First-principles data

Calculations on diffusion of the interstitial C along the Σ5 (210)[001] symmetric tilt grain boundary in CsCl-type NiAl with RPBE (remark: not checked against measurements) yield a segregation energy from the same defect in bulk NiAl (negative if bound) of -1.57 eV.
Calculations on diffusion of the Al self-interstitial along the metastable form of the coincidence interface of NiAl(110) with N-terminated wurtzite AlN(000-1) (coincidence-site match of 8:11 surface cells, θ = 12.4°, AlN strain 3.7%, -2.7%) with RPBE (remark: the same calculation in r2SCAN missed its lab check; an idealized interface; the defect's lowest form includes an antisite, and might come apart; the clean interface may be only metastable) yield a segregation energy from the same defect in bulk NiAl (negative if bound) of -5.08 eV.